DFT results

We ran r²SCAN+rVV10 with HSE06 band edges on a tetragonal PbTiO3(100)/monoclinic Al2O3(100) heterostructure and found that its valence band lineup (PbTiO3 measured from Al2O3) is 1.20 eV and its conduction band lineup (PbTiO3 measured from Al2O3) is -2.58 eV.
We ran r²SCAN+rVV10 with HSE06 band edges on a cubic GaN(111)A/WSe2(0001) heterostructure and found that its valence band lineup (GaN measured from WSe2) is -0.34 eV and its conduction band lineup (GaN measured from WSe2) is 1.24 eV.
We ran r²SCAN+rVV10 on a film of V3B4(001) on GaS(0001) and found that its shortest nearest-neighbour distance across the interface is 2.35 Å and its dipole-induced potential shift at the interface is -0.23 eV.
We ran r²SCAN+rVV10 on a film of Ga4GeO8(20-1) on 6H SiC(10-10) and found that its shortest nearest-neighbour distance across the interface is 1.67 Å and its dipole-induced potential shift at the interface is 0.40 eV.